IGZO (InGaZnO4) [P2/m], F in an interstitial position paired with H in an interstitial position, Ga and Zn ordered in rows, charge +1, spin 1/2, about C1 symmetry, nucleus: Zn with 4 O at 1.96 to 2.02 Å, 2.02 Å from the atom with the most spin; DD-PBE0 on HSE06 geometries (remark: a lower, rearranged state exists); ⁶⁷Zn electric quadrupole coupling e²qQ/h 13.8 MHz; integrated spin magnetization in the atom's Voronoi volume 0.003 electrons
B4 zinc oxide, N replacing O, charge 0, spin 1/2, about Cs symmetry, nucleus: Zn with 3 O at 1.95 to 1.99 Å and 1 N at 1.98 Å, 1.98 Å from the atom with the most spin, mean of 2 alike; hybrid DFT (HSE06) (remark: its structure isn't quite that of the measured centre); ⁶⁷Zn electric quadrupole coupling e²qQ/h 5.90 MHz; quadrupolar asymmetry parameter ηQ 0.50; integrated spin magnetization in the atom's Voronoi volume 0.033 electrons; p contribution to the site's PAW-sphere spin magnetisation 0.009 electrons; atomic d spin population ρd (PAW sphere) 0.025 electrons